Calculated properties

crystal & symmetry & method & surface energy [J/m2] \\
\hline
orthorhombic BaAg$_{2}$SnS$_{4}$ (011) surface & I222, orthorhombic & r2SCAN+rVV10 & 0.57 \\
orthorhombic ScCo$_{2}$Sn$_{2}$ (113) surface & Pmmn, orthorhombic & DFT-r2SCAN & 1.26 \\